Simulation summary

Formula	System	Functional	Remark	Result
(110)-oriented SrTiO3/SrHfO3 perovskite superlattice	alternating blocks of 1 and 1 cation layers, unstressed cell, SG P21	LDA	not checked against measurements	computed VBM–CBM gap 2.91 eV
anatase TiO2 with 4 Al for Ti and 4 Ta for Ti in 8 formula units	lowest arrangement found, stress-free, space group P2/c	r2SCAN+rVV10	not checked against measurements	computed VBM–CBM gap 4.46 eV
ZrO2 (polar orthorhombic, No. 29) doped with Ga and Ta on 6.25% and 6.25% of the cation sites respectively	zero stress, single Zr28Ga2Ta2O64 SQS, homogeneous polarization switching via Pbcm, O ions crossing the cation planes	HSE06 on r2SCAN+rVV10 geometries	-	computed VBM–CBM gap (at the transition state) 5.28 eV
perovskite-phase SrTiO3	(110) film at -1% biaxial strain, space group Imm2	DD-PBE0 on r2SCAN+rVV10 geometries	not checked against measurements	computed VBM–CBM gap 3.39 eV
zinc-blende Al0.75Sc0.25N doped with 12.5% Be on the cation sublattice and compensated by 4.17% vacancies on the N sublattice	zero external stress, random alloy modelled by one Al30Sc12Be6N46 SQS	r2SCAN+rVV10	the same calculation in HSE06 missed its lab check	computed VBM–CBM gap (counting any defect levels) 2.12 eV
Al0.75Sc0.25N (wurtzite), Ga content 33.3% of cation sites	zero external stress, random alloy modelled by one Al20Ga16Sc12N48 SQS	HSE06	this method missed its lab check	computed VBM–CBM gap (counting any defect levels) 4.43 eV
wurtzite GaN with Sr on 8.33% of the cation sites and Sn on 8.33% of the cation sites	stress-free, one quasi-random Ga40Sr4Sn4N48 cell, lowest unconstrained path found for polarization reversal in 48 formula units	HSE06 on r2SCAN+rVV10 geometries	-	computed VBM–CBM gap (at the transition state) 2.00 eV
Ca-substituted Ruddlesden-Popper Sr2TiO4 (2 Ca on Sr sites per 4 f.u.)	space group Cm, lowest-energy configuration sampled, fully relaxed at zero pressure	HSE06 on r2SCAN+rVV10 geometries	not checked against measurements; its symmetry isn't settled	computed VBM–CBM gap 3.53 eV
Ca-doped rocksalt AlN with 18.8% cation substitution and charge-compensating vacancies on 6.25% of the nitrogen sites	zero external stress, random alloy modelled by one Al39Ca9N45 SQS	r2SCAN+rVV10	the same calculation in HSE06 missed its lab check	computed VBM–CBM gap (counting any defect levels) 2.19 eV
non-polar orthorhombic (Pbcn) Hf0.5Zr0.5O2 with Ti on 6.25% of the cation sites	clamped to the polar phase's (001) plane at 0% biaxial strain, in its own lowest orientation, one quasi-random Hf15Zr15Ti2O64 cell	r2SCAN+rVV10	not checked against measurements	computed VBM–CBM gap (counting any defect levels) 3.83 eV
180° ferroelectric domain wall parallel to (010) in the polar orthorhombic (Pca2_1) phase of HfO2	biaxially strained by -1% across the polar direction, tetragonal pattern kept, polar layers in register	r2SCAN+rVV10	not checked against measurements	computed VBM–CBM gap (of a single domain, on the supercell's k-mesh) 4.99 eV; computed VBM–CBM gap (with the walls, on the supercell's k-mesh) 4.89 eV; VBM position relative to the single-domain VBM 0.12 eV; ΔE_c relative to a single domain 0.02 eV
perovskite SrTiO3 with 1 La for Sr and 1 Na for Sr in 4 formula units	lowest arrangement found, stress-free, space group P1	r2SCAN+rVV10	not checked against measurements; its symmetry isn't settled	computed VBM–CBM gap 2.53 eV